| crystal | case | functional | remark | harmonic frequency ω [1/cm] |
|---|---|---|---|---|
| aluminum nitride (AlN) | O replacing N next to a H interstitial defect, charge 0, Cs symmetry, local vibrational mode: the highest of 3 | HSE06 at r2SCAN's lattice | - | 1927 |
| gallium nitride (GaN) | Mn replacing Ga next to a H interstitial defect, charge +1, Cs symmetry, local vibrational mode: the 3rd highest of 4 | HSE06 at r2SCAN's lattice | may lie within the host's longitudinal optical band | 772 |